Crystal	Space group	Case	Theory	Remark	Result
orthorhombic BaCaZnTe3	Cmcm	neutral Te-site vacancy (VTe) (5-fold site), 36-atom supercell, referenced to the pure elements	PBEsol	-	formation enthalpy 2.44 eV
Ga4Al4N7P	Cm	neutral Ga vacancy (site 2 of 4), 32-atom cell	TM	doubtful: the moment doesn't fit the electron count, so bands are partly filled on this k-mesh	total magnetic moment per cell 2.001 μB; largest atomic spin magnetic moment 0.421 μB
NiO	Fm-3m	Zn substituting for Ni, 1 in 16	PBEsol	not the ground state; doubtful	degree of spin polarisation around EF -18.34 %
monoclinic Fe2Pt2Ni5	C2/m	-	EAM (force field)	without LO-TO splitting	highest Γ-point phonon frequency 290 cm-1